Calculated properties

1. beta-CsBiS2 [P21/c], neutral S vacancy, S-rich: r2SCAN+rVV10 energy of formation 1.79 eV
2. ZrNbGa6 [P4/mmm], neutral Nb monovacancy: DFT-r2SCAN vacancy-induced change in total magnetic moment 0.00 Bohr magnetons
3. LaRh2Ge [Cmcm]: DFT-r2SCAN elastic shear modulus 42 GPa, Young's modulus E 113 GPa
4. Na2AgAlP2 [Cmce]: r2SCAN+rVV10 formation enthalpy -0.52 eV per atom
5. PtAsS [P2_13]: DFT-r2SCAN formation enthalpy -0.45 eV per atom
6. MnRh2O4 [Fd-3m], (311) surface: r2SCAN+U (remark: may be polar) specific surface energy 1.75 J m-2
7. Ba7Sr8Mg(O2)16 [P1]: DFT-r2SCAN net magnetization 0.00 μ_B/atom
8. mullite-type Bi2Al4O9: DFT-HSE06 electron complexity factor (HSE06) 1.1, smallest principal electron effective mass (HSE06) 0.51 mₑ, HSE06 electron effective mass along the heaviest direction 1.31 mₑ, HSE06 minimum direct CB1–CB2 splitting near the CBM 0.57 eV, assured electron complexity factor (HSE06) 1.1, assured electron DOS mass m_de calculated with the HSE06 hybrid functional 0.69 mₑ
9. hexagonal perovskite Ba5Ta4O15: DFT-HSE06 calculated E_g^dir 4.58 eV
10. Pd3Te4 [C2/m]: r2SCAN+rVV10 elastic shear modulus 26 GPa, Young's modulus E 70 GPa
11. In2HfO5 [Pnma]: DFT-r2SCAN volume per atom 12.8 Å^3/atom
12. Ga5Pb [Cmmm], (001) surface: DFT-r2SCAN (remark: perhaps lowered by a distortion) specific surface energy 0.47 J m-2